Calculated properties

TiSiC2 (P63mc, #186), constrained to the HfSiC2 lattice
functional: PET-OMAD-S (machine-learned potential)
bulk modulus: 113 GPa

In2PCl (R-3m, #166)
functional: PET-OMAD-S (machine-learned potential)
bulk modulus: 48 GPa

CaCu5-type ThNi5
functional: PET-OMat-S (machine-learned potential)
bulk modulus: 159 GPa

SrFeCO2 (P4/mmm)
functional: SevenNet-l3i5 (machine-learned potential)
bulk modulus: 151 GPa